formula & system & method & remark & result \\
\hline
TiO₂(001) (anatase, initially bare) after HBr adsorption to a surface coverage of 5.5 per square nanometer & lateral cell area of 1.28 nm² & r2SCAN+rVV10 & a rebuilt layer, which a real surface needn't reach; from a provisional projection; the starting surface has a lower form & mean ICOHP of the intact back bonds to O before the modification (surface Ti bonded to 1 Br of the added atoms) -4.60 eV; mean ICOHP of the intact back bonds to O after the modification (surface Ti bonded to 1 Br of the added atoms) -4.43 eV \\
amorphous HfO2 with 6.7 OH per nm², after adsorbing 0.8 HF per nm² & 1.20 nm² cell & r2SCAN+rVV10 & a rebuilt layer, which a real surface needn't reach; from a provisional projection; one patch of a glass that a learned potential made & mean ICOHP of the intact back bonds to O before the modification (surface Hf bonded to 1 F of the added atoms) -4.87 eV \\